* strontium calcium molybdenum oxide (Sr2CaMoO6) (P21/c, No. 14), Ag_Ca center, 1 of 4 replaced: GAM net spin magnetization integrated over the cell 1.001 μB, maximum local spin moment 0.347 μB